Computed values

## zinc-blende GaP, N_P defect, defect charge 0, local symmetry Td
HSE06 at r2SCAN's lattice results
mean distance from N to 4 Ga neighbours (for the defect's N, 64-site cell, one k-point): 2.061 Å

## zinc-blende GaAs (F-43m), N on As's site, charge 0, Td symmetry
RPBE at r2SCAN's lattice results
mean distance from N to 4 Ga neighbours (for the defect's N, 64-site cell, one k-point): 2.082 Å